DFT results

r²SCAN+rVV10 predicts that (1-ethyl-1,4-cyclohexadiene)(ethylbenzene)ruthenium adsorbed on amorphous MoO3 with 4.1 OH per nm² (a model of molybdenum's native oxide) (1.46 nm² cell) (remark: one patch of a glass that a learned potential made) has a nearest-neighbour distance from the molecule's Ru to surface O of 2.05 Å, a maximum Ru-C bond strain in the molecule on adsorption of 9 % and a net QTAIM (Bader) charge of the adsorbed species of 1.71 e.